the gas-phase reaction TeMe(NCO) → TeMe + NCO was studied in a collision-limit estimate on PBE0-D3(BJ) (remark: not checked against measurements; spin-orbit coupling is treated only roughly), where its log10 of an upper bound on the high-pressure rate constant in s⁻¹ (200 °C) equals -10.2, its log10 of an upper bound on the high-pressure rate constant in s⁻¹ (300 °C) equals -5.4 and its log10 of an upper bound on the high-pressure rate constant in s⁻¹ (400 °C) equals -2.0. Within HSE06 on r2SCAN geometries, an In atom (bonded to 5 O; 3.94 Å from the defect) at an O vacancy holding one H (charge +1; as H on metal; the missing O was bonded to 3 In; nearest metals In at 1.6 Å, In at 2.2 Å, In at 2.4 Å, In at 3.1 Å and In at 3.8 Å) in amorphous In2O3 (remark: such values missed their lab check, which had only other elements; a learned potential made the glass; includes a lasting rearrangement of the glass) is found to have a quadrupole coupling C_Q of ¹¹⁵In of 290 MHz. Within ωB97M-V//r2SCAN+rVV10, AlMe2Cl adsorbed on bare rutile TiO2(110) (adsorbed without dissociation, 0.87/nm²) (remark: not checked against measurements; depends on the slab's thickness) is found to have an adsorption energy (against half a free [AlMe2Cl]2 molecule) of -1.43 eV. Within r2SCAN ΔSCF on r2SCAN+rVV10 geometries, a C atom (in C3H11HfO3Si; bonded to 3 H and Si; one of 3 alike) of the adsorbed product of the step Hf-O-H* + SiMe3(NMe2) → Hf-O-SiMe3* + HNMe2 (earlier: HfCl4 binds at O-H and loses Cl as HCl, then H2O replaces the grafted group's Cl with OH, releasing HCl (three times)) on hydroxylated α-cristobalite SiO2(101) (single silanols, 4.9 OH/nm²) (surface coverage 0.61 nm⁻²) (remark: not checked against measurements; the product may have lower forms) is found to have a core-level C 1s binding-energy shift (relative to C bonded to 3 H and Si in gaseous SiMe3(NMe2)) of -0.03 eV, an initial-state part of the C 1s shift (relative to C bonded to 3 H and Si in gaseous SiMe3(NMe2)) of 0.42 eV and a final-state (screening) part of the C 1s shift (relative to C bonded to 3 H and Si in gaseous SiMe3(NMe2)) of -0.45 eV. Within r2SCAN (VASP), an interstitial oxygen atom at an extrinsic-type stacking fault lying in the (111) plane of germanium (Ge) (Fd-3m) (charge state 0, relative to its most stable bulk site) (remark: not checked against measurements) is found to have a site energy (0.0 Å from the fault's middle, beside 2 Ge) of 0.079 eV, a site energy (2.1 Å from the fault's middle, beside 2 Ge) of -0.056 eV and a site energy (3.3 Å from the fault's middle, beside 2 Ge) of -0.078 eV. Within one-shot HSE06 on r2SCAN+rVV10 orbitals and geometries, a free-standing (111) slab of polar orthorhombic (Pca21) Hf0.5Zr0.5O2 with 5 cation layers (P ∥ c, alternating Hf/Zr planes, 4 H2O(ads) per face and 1 H⁺ moved (P+ face → P− face) per 45 Å²) (remark: not checked against measurements; some molecules are loosely bound and turn easily; sensitive to the arrangement of H) is found to have a change in ionisation energy from the bare film (from the bulk band edge, mean of both faces) of -1.73 eV. Within r2SCAN+rVV10, the reaction C=C + H2O → C(OH)-CH of one molecule with one C=C bond in amorphous hydrogenated carbon (a-C:H) containing 36 at.% hydrogen (C96H54 model) (at one 1.34 Å bond picked as typical, with the attacked C bonded to 1 H and 2 C, and the double bond's other C to 1 H and 2 C at angles of 119° and 121° to the bond) (remark: the glass is a bond-switching model) is found to have a zero-point correction to the energy of the molecule beside the bond before it reacts (relative to the free gas and the empty glass) of 0.09 eV, a zero-point correction to the transition-state energy (relative to the free gas and the empty glass) of -0.02 eV and a zero-point correction to the reaction energy (from the free gas and the empty glass) of 0.21 eV. the conversion of MoONCl* and H* to MoON* and HCl* on the mixed Mo–N termination of β-Mo2N(001) was studied in harmonic transition-state theory on RPBE//rev-vdW-DF2 (remark: only an estimate, as no saddle converged), where its log10 of the forward rate constant in s⁻¹ (200 °C, per site at unit coverages) equals -14.3, its log10 of the forward rate constant in s⁻¹ (300 °C, per site at unit coverages) equals -9.5, its log10 of the forward rate constant in s⁻¹ (400 °C, per site at unit coverages) equals -6.1 and its log10 of the backward rate constant in s⁻¹ (300 °C, per site at unit coverages) equals 11.2. rock-salt MgO ((111) film clamped to the lattice of NbN, space group R-3m) was studied in r2SCAN+rVV10 (remark: not checked against measurements), where its strain energy relative to the stress-free cell equals 118.4 meV per formula unit, its mean in-plane stress (positive if tensile) equals 18.1 GPa and its imposed biaxial strain (positive if tensile) equals 5.20 %. gaseous ZnI (name: zinc monoiodide) was studied in binary-encounter-Bethe (BEB) theory on Hartree-Fock orbitals with an ωB97M-V threshold (remark: not checked against measurements), where its peak total electron-impact ionization cross section equals 8.64 Å² and its electron energy at the peak of the ionization cross section equals 54 eV. The reaction C4H10O3P* + H2O → BuPO3H2 + OH* at a full inhibitor layer of butylphosphonic acid (bound by BuPO3H2 + OH* → PC4H10O3* + H2O; 5.4 per nm²) on amorphous Al2O3 with 7.2 OH per nm² (1.11 nm² cell) was studied in ωB97M-V//r2SCAN+rVV10 (remark: r2SCAN+rVV10 missed its lab check on layers' densities and losses; one patch of a glass that a learned potential made; other bonds change too; the reference surface relaxed to a lower form; the slab has a lower form), where its reaction energy (from the separated reactants to the separated products) equals 1.54 eV. H3PO4-induced splitting of Si(OH)2F-OSiH3 (SiO2 model cluster) at its Si–O bond with H3O⁺ as co-reactant under aqueous conditions (3 additional explicit water molecules, 1 M preassociated etchant, associative pathway) was studied in ωB97M-V/SMD//B3LYP-D4 (remark: this method missed its lab check), where its Gibbs energy of the reactant complex relative to the separated reactants (25 °C) equals 22.4 kJ/mol, its Gibbs energy of the first transition state relative to the separated reactants (Si-O forms, 25 °C) equals 39.4 kJ/mol, its Gibbs energy of the first intermediate relative to the separated reactants (adduct, 25 °C) equals 23.3 kJ/mol, its Gibbs energy of the second intermediate relative to the separated reactants (adduct, 25 °C) equals 65.2 kJ/mol and its Gibbs energy of the product complex relative to the separated reactants (25 °C) equals 30.3 kJ/mol. Within optB88-vdW//rev-vdW-DF2, CHNCH adsorbed on IrAl(110) exposing both Al and Ir atoms (remark: the same calculation in rev-vdW-DF2 missed its lab check) is found to have a formation energy (against CH4(g), NH3(g) and H2(g)) of 2.98 eV. O_i point defect near the interface of a-Al2O3 on a-InGa3Zn2O8 (1.2 Å into the amorphous Al2O3 from interface 2, bonded to 1 Ga + 1 O + 1 Zn at charge +2, bonded to 2 Al + 1 Zn at charge -2) was studied in TASK (remark: one site in one model; a metastable level in HSE06; not converged with the cell's size; the same calculation in HSE06 missed its lab check), where its transition level above valence band of amorphous InGa3Zn2O8 (0/-1) equals 1.31 eV. Within B2GP-PLYP-D3(BJ)//ωB97X-D3(BJ), gaseous RuCl3Br⁺ (doublet, cation of: bromotrichlororuthenium) is found to have an electronic energy of the quartet relative to the doublet of 0.38 eV. Within r2SCAN, a Zn atom (bonded to 4 O; 3.85 Å from the defect) at an O vacancy (charge +2; the missing O was bonded to 3 In and 1 Zn; nearest metals In at 2.1 Å, Zn at 2.1 Å, In at 2.3 Å, In at 2.7 Å and In at 3.3 Å) in amorphous multicomponent oxide with In, Ga and Zn cations in a mole ratio of 2:1:2 (remark: such values missed their lab check; a learned potential made the glass) is found to have a quadrupole coupling C_Q of ⁶⁷Zn of 18.3 MHz and a field-gradient asymmetry η of 0.34. InCl3 adsorbed on Ru(0001), with a full layer of H in fcc hollows (coverage 0.99 per nm², intact) was studied in rev-vdW-DF2, where its shortest bond from adsorbate In to surface Ru equals 2.94 Å. the dissociation of adsorbed Co(CO)3(NO) into adsorbed Co(CO)3 and NO on Si-terminated CoSi2(111) with 2.7 preadsorbed O atoms per nm² (supercell area of 1.12 nm²) was studied in rev-vdW-DF2 (remark: this method missed its lab check on clean surfaces' barriers; the surface itself rearranges; the clean surface's value is doubtful; DFT didn't follow the whole path), where its energy of the transition state less that on the clean surface, both relative to the gas equals 0.12 eV. Within transition-state theory on rev-vdW-DF2//r2SCAN+rVV10, the reaction MoO2Cl2 → MoO2Cl* + Cl* at a full inhibitor layer of 1,2,4-triazole (bound by triazole → C2H2N3* + ½ H2; 5.6 per nm²), less one molecule per cell, on clean TiN (100) facet (1.78 nm² slab cell, gas phase at 10 Pa) (remark: not checked against measurements; its electronic state is in doubt; with estimated vibrations) is found to have a log10 of the rate constant of the reaction from the adsorbed state in s⁻¹ (400 °C) of 10.0. Within ωB97M-V//r2SCAN+rVV10, the reaction [C4H9S]* + Ru(EtCp)2 → EtCp* + [C4H9S]Ru(EtCp) (Ru(EtCp)2 = bis(ethylcyclopentadienyl)ruthenium) at a full inhibitor layer of butanethiol (bound by BuSH + OH* → C4H9S* + H2O; 3.1 per nm²), less one molecule per cell, on a-Ta2O5 with a surface OH coverage of 4.7 per nm² (surface cell area 1.27 nm²) (remark: not checked against measurements; one patch of a glass that a learned potential made; the slab has a lower form) is found to have a reaction energy (from the separated reactants to the separated products) of 1.46 eV. Within LAK on r2SCAN geometries, an O atom (bonded to 2 In and 1 Ga; 2.94 Å from the defect) at an O vacancy (charge +2; the missing O was bonded to 2 Ga and 1 Zn; nearest metals Zn at 1.7 Å, Ga at 2.6 Å, Ga at 2.8 Å, Ga at 3.6 Å and Ga at 3.7 Å) in amorphous InGaZnO4 of low density (5.24 g/cm³) (remark: such values missed their lab check; a learned potential made the glass; includes a lasting rearrangement of the glass) is found to have a quadrupole coupling C_Q of ¹⁷O of 3.07 MHz. Within ωB97M-V/SMD//B3LYP-D4, the aqueous oxidation of the Si-Si bond of SiH2(OH)-SiH2BH3⁻ (a cluster model of boron-doped silicon) by H2O2 (explicit solvation by 3 extra waters, 1 molar etchant, oxidation in more than one elementary step) (remark: this method missed its lab check; the change with temperature is unreliable) is found to have a Gibbs energy barrier at 80 °C (largest rise from the reactants or any minimum reached first) of 135.3 kJ/mol and a log10 of the Eyring rate per bond in s⁻¹ (80 °C, 1 mol/L of etchant) of -7.1. Within rev-vdW-DF2 on r2SCAN+rVV10 geometries, the reaction Al-O + HF → Al-F + H-O of one molecule with one Al-O bond in a-Zr2Al2O7 (local environment of one typical 2 Å bond: 6 O around the attacked Al, 2 Al and 1 Zr around the leaving O, whose remaining bonds make 98° and 126° with that bond) (remark: the same calculation in r2SCAN+rVV10 missed its lab check on reaction energies; a learned potential made the glass; other bonds change too; the search is unsure in glasses with a metal; the molecule falls apart with no barrier) is found to have a reaction energy (from the free gas and the empty glass, negative if favourable) of -0.17 eV. Vacancy-assisted silver migration in tungsten disilicide (WSi2) (I4/mmm) (substituting for W, as a complex with a vacant W site) was studied in r2SCAN, where its magnetic moment of Ag (at the transition state) equals 0.0 μB, its relaxation volume (at the transition state) equals 14.4 Å³, its shortest Ag-Si distance (at the transition state) equals 2.57 Å and its shortest Ag-W distance (at the transition state) equals 3.16 Å.